crystal	symmetry	theory	max. clamped EO coefficient rij [pm/V]	maximum clamped electro-optic figure of merit n³r [pm/V]	maximum ratio of clamped n³r to the dielectric constant in the field direction [pm/V]
rubidium tantalate	R3m	at 0 K, r2SCAN	46.82	485.5	10.79